Calculated properties

Crystal, Symmetry, System, lab value, Theory, Lattice constant a [Å], Lattice constant c [Å], Density [g/cm³], Mean distance to the nearest neighbour [Å], Shortest distance from O to its first shell of neighbours [Å], Longest distance from O to its first shell of neighbours [Å]
Cs2O, R-3m, -1% biaxial strain in the (0001) plane, "unstrained Cs2O (anti-CdCl2 type, R-3m): a = 4.25, c = 18.967 Å; unstrained Cs2O (hexagonal, R-3m): density 4.65 g/cm³ (298 K)", GGA-PBE, 4.221, 22.57, 4.031, 2.881, 2.881, 2.881